First-principles data

O vacancy near the interface of SiO2 on the polar faces of GaN, 0.7 Å into the amorphous SiO2 from interface 1, the Ga face, (0001), of GaN against SiO2, at a site bonded to 2 Ga + 1 Si by TASK (remark: one site in one model; shallow levels aren't counted) => q(E_F = E_VBM), GaN 2 e, equilibrium charge state with E_F at the conduction band edge of GaN -1 e
an N vacancy near the interface of Si3N4 on the polar faces of GaN, 1.4 Å into the GaN from interface 1, the Ga face, (0001), of GaN against Si3N4, at a site bonded to 4 Ga by hybrid DFT (HSE06) (remark: one site in one model; shallow levels aren't counted) => q(E_F = E_VBM), GaN 3 e, equilibrium charge state with E_F at the conduction band edge of GaN -1 e